Calculated properties

Task: estimate the DFT (PBEsol) result for rhombohedral tetraaluminium tricarbide (+1.2% [1-100]/[11-20] shear strain) (remark: doubtful).
Answer: CBM effective mass 0.34 m0

Task: estimate the PBEsol+SOC result for manganese(II) hydride (I4/mmm) (at 15 gigapascals) (remark: not the ground state).
Answer: DOS within ~0.4 eV of E_F 0.807 states/eV per atom and largest local spin magnetic moment μ_spin 0.000 μ_B